First-principles data

Within r²SCAN+rVV10, a gain peak (mostly the antisymmetric C-H stretch of CH3 bonded to C) in the infrared difference spectrum (after less before, reacting groups only, field normal to the surface, 20 cm-1 line width) of the step O-H* + Mo(NtBu)2(NMe2)2 → O-Mo(NtBu)2(NMe2)* + HNMe2 on (101)-oriented alpha-cristobalite SiO$_{2}$ with 4.9 Q3 Si-OH surface sites per nm² (cell area 1.6 nm²) (remark: not checked against measurements; the product may have lower forms) is found to have a per-cell gain in infrared absorption intensity, given as that of one equally tall line of 30 km/mol.

Within r²SCAN+rVV10, a gain peak (mostly the Si-H stretch of SiH bonded to Ge and two Si) in the infrared difference spectrum (after less before, reacting groups only, field normal to the surface, 20 cm-1 line width) of the step H* + H* → H2(g) (at two bonded surface atoms (Ge-H and Ge-H)) on H/Si(110) (cell area 1.3 nm²) (remark: not checked against measurements; this method's intensities are noisy on Si and Ge, and weak ones by twofold or more; the product may have lower forms) is found to have a per-cell gain in infrared absorption intensity, given as that of one equally tall line of 11 km/mol.

Within r²SCAN+rVV10, a gain peak (mostly the symmetric N-H stretch of NH2 bonded to Al and Hf) in the infrared difference spectrum (after less before, reacting groups only, field normal to the surface, 20 cm-1 line width) of the step N-H* + HfCl4 → N-HfCl3* + HCl on (NH$_{2}$ + H)/AlN(10$\bar{1}$0) at full coverage (one NH$_{2}$ atop each surface Al, one H atop each surface N) (cell area 0.9 nm²) (remark: not checked against measurements; noisy force constants; the product may have lower forms) is found to have a per-cell gain in infrared absorption intensity, given as that of one equally tall line of 2.5 km/mol.

A gain peak (mostly the O-H stretch of weakly hydrogen-bonded OH bonded to two Al) in the infrared difference spectrum (after less before, reacting groups only, field normal to the surface, 20 cm-1 line width) of the step O-H* + HfCl4 → O-HfCl3* + HCl on hydroxylated α-Al$_{2}$O$_{3}$(0001) with a bridging OH density of 15.3 nm⁻² (cell area 1.4 nm²) was studied in r²SCAN+rVV10 (remark: not checked against measurements; the product may have lower forms), where its per-cell gain in infrared absorption intensity, given as that of one equally tall line equals 150 km/mol.

A gain peak (mostly the O-H stretch of weakly hydrogen-bonded OH bonded to Hf; the higher in wavenumber of 2 such) in the infrared difference spectrum (after less before, reacting groups only, field normal to the surface, 20 cm-1 line width) of the step O-H* + HfI4 → O-HfI3* + HI on hydroxylated ($\bar{1}$11)-oriented monoclinic HfO$_{2}$ surface with 2.3 × 10¹⁴ terminal and 2.3 × 10¹⁴ bridging OH per cm² (cell area 1.3 nm²) was studied in r²SCAN+rVV10 (remark: not checked against measurements; the product may have lower forms), where its per-cell gain in infrared absorption intensity, given as that of one equally tall line equals 18 km/mol.

Within r²SCAN+rVV10, a gain peak (mostly the bend of NH bonded to two Si) in the infrared difference spectrum (after less before, reacting groups only, field normal to the surface, 20 cm-1 line width) of the step N-H* + SiMe3Cl → N-SiMe2Cl* + CH4 on β-Si$_{3}$N$_{4}$(0001) covered with NH$_{2}$ (6.0 nm⁻²) and NH (6.0 nm⁻²) (cell area 1.5 nm²) (remark: not checked against measurements; the product may have lower forms) is found to have a per-cell gain in infrared absorption intensity, given as that of one equally tall line of 89 km/mol.

Within r²SCAN+rVV10, a gain peak (mostly the Ge-H stretch of GeH3 bonded to Si) in the infrared difference spectrum (after less before, reacting groups only, field normal to the surface, 20 cm-1 line width) of the step GeH4(g) → GeH3* + H* (at the two atoms of one dimer (bare Si and bare Si)) on clean Si0.5Ge0.5(001)-2×1 (2.5 nm² cell) (remark: not checked against measurements; this method's intensities are noisy on Si and Ge, and weak ones by twofold or more; the product may have lower forms) is found to have a per-cell gain in infrared absorption intensity, given as that of one equally tall line of 35 km/mol.

A gain peak (mostly the symmetric C-H stretch of CH3 bonded to N) in the infrared difference spectrum (after less before, reacting groups only, field normal to the surface, 20 cm-1 line width) of the step O-H* + Hf(NEtMe)4 → O-Hf(NEtMe)3* + HNEtMe on dimerized Ge(100)-(2×1) slab with one Ge–OH and one Ge–H bond per dimer (all Ge–OH on the same side of the row) (cell area 1.3 nm²) was studied in r²SCAN+rVV10 (remark: not checked against measurements; this method's intensities are noisy on Si and Ge, and weak ones by twofold or more; the product may have lower forms), where its per-cell gain in infrared absorption intensity, given as that of one equally tall line equals 150 km/mol.